Q: What does r2SCAN give for the 12 Zn atoms in amorphous oxide with a metal composition of In:Ga:Zn = 2:3:1 (quenched sample no. 5, free of defects) (remark: such values missed their lab check; a learned potential made the glass)?
A: The mean abs(C_Q) of Zn-67 over all sites is 21.1 MHz, the average absolute nuclear quadrupole coupling constant (C_Q) of ⁶⁷Zn for the 8 sites with 4-fold oxygen coordination is 23.8 MHz and the average absolute nuclear quadrupole coupling constant (C_Q) of ⁶⁷Zn for the 4 sites with 5-fold oxygen coordination is 15.8 MHz.

Task: estimate the r2SCAN result for the 60 Zn atoms in a-GaZnO (Ga:Zn = 1:5) (quenched sample no. 4, free of defects) (remark: such values missed their lab check; a learned potential made the glass).
Answer: mean abs(C_Q) of Zn-67 over all sites 22.8 MHz, average absolute nuclear quadrupole coupling constant (C_Q) of ⁶⁷Zn for the 4 sites with 3-fold oxygen coordination 53.3 MHz, average absolute nuclear quadrupole coupling constant (C_Q) of ⁶⁷Zn for the 53 sites with 4-fold oxygen coordination 20.4 MHz and average absolute nuclear quadrupole coupling constant (C_Q) of ⁶⁷Zn for the 3 sites with 5-fold oxygen coordination 23.9 MHz